## interstitially incorporated Co in amorphous MgSiO3, charge +1, mean over cells
r²SCAN+rVV10 on r²SCAN geometries results
remark: not checked against measurements; a learned potential made the glass
barrier to migrate 10 Å from its lowest site: 1.81 eV

## extra Co atom in organosilicate glass (SiCOH) with one methyl group to three Si, charge +1, mean over cells
DD-PBE0 on r²SCAN geometries results
remark: not checked against measurements; the glass is a bond-switching model
barrier to migrate 10 Å from its lowest site: 0.70 eV